DFT results

Formula & Method & Remark & N-C distance in the transition state (breaking bond) [Å] & Magnitude of the transition state's imaginary frequency (rigid slab) [cm-1] & Net Bader charge on the adsorbate in the transition state [e] & Zero-point correction to the forward barrier [eV] \\
\hline
CHNC(a) → CH(a) + CN(a), CoSi$_{2}$(110), Co/Si termination & rev-vdW-DF2 & - & 2.27 & 178 & -1.45 & -0.08 \\
the reaction CH3N(CH2)CH2* → CH2NCH2* + CH3* on Al/Cu-terminated η2-CuAl(001) (axes b < c < a) & rev-vdW-DF2 & a stray imaginary mode, so a lower structure may lie near & 2.26 & 344 & -1.63 & -0.16 \\